{"compound": "VF3", "space_group": "Fd-3m", "method": "r2SCAN", "calculated density [g cm⁻³]": 2.59, "ΔE vs. competing phases [meV per atom]": 15, "cohesive energy [eV per atom]": 5.09, "measured": "VF3 (R-3c): density = 3.36 g/cm³ (292 K, pycnometer), cohesive energy = 5.09 eV per atom (heats of formation)"}
{"compound": "rucklidgeite (PbBi₂Te₄)", "method": "r2SCAN+rVV10", "calculated density [g cm⁻³]": 7.64, "ΔE vs. competing phases [meV per atom]": 7, "cohesive energy [eV per atom]": 2.93, "measured": "density = 7.92 g/cm³ (trigonal)"}
{"compound": "Ga2B3P5O20", "space_group": "C2", "system": "gap: HSE06, wavelength: 589, thickness: 500", "method": "r2SCAN", "calculated Kane parameter E_p for the transition across the lowest direct bandgap [eV]": 0.08}
{"compound": "Zn₂FeO₃", "space_group": "Cmc2₁", "system": "start: HSE06", "method": "spin-polarised G0W0@HSE06 (with PBE+U's spin-orbit coupling added)", "HSE06+G0W0 band gap with spin-orbit coupling [eV]": 1.31, "splitting between majority- and minority-spin CBMs (HSE06-based G0W0, SOC included) [eV]": 0.00, "energy of the lowest unoccupied d state above the CBM (G0W0 on HSE06, with SOC) [eV]": 3.25}
{"compound": "LiAuI4", "space_group": "Pc", "method": "optB86b-vdW", "net magnetic moment μ [μ_B/atom]": 0.0}
{"compound": "K₂SiP₂", "space_group": "Ibam", "method": "r2SCAN+rVV10", "calculated density [g cm⁻³]": 2.10, "ΔE vs. competing phases [meV per atom]": -104, "cohesive energy [eV per atom]": 3.36}
{"compound": "RbNbO3", "space_group": "P4mm", "method": "r2SCAN", "calculated density [g cm⁻³]": 4.64, "ΔE vs. competing phases [meV per atom]": 19, "cohesive energy [eV per atom]": 5.85}
{"compound": "Sc₂O₂(SO₄)", "space_group": "I222", "method": "PBE0", "volume per atom [Å3/atom]": 11}
{"compound": "Ba₂Fe₃O₇", "space_group": "R3m", "method": "r2SCAN+U", "largest atomic magnetic moment [Bohr magnetons]": 3.67, "μ_0M_s [T]": 0.00, "energy change from FM to the most stable non-FM ordering [meV per magnetic atom]": -320}
{"compound": "NaZnF₃ (sodium zinc fluoride)", "space_group": "Pnma", "method": "r2SCAN", "calculated density [g cm⁻³]": 4.18, "ΔE vs. competing phases [meV per atom]": -14, "cohesive energy [eV per atom]": 3.81}
{"compound": "KAgFeTe2", "space_group": "I-4m2", "method": "r2SCAN+rVV10", "net magnetic moment μ [μ_B/atom]": 0.0}
{"compound": "CaPb2TeO6", "space_group": "R-3", "method": "r2SCAN", "formation energy from the elements [eV per atom]": -1.7}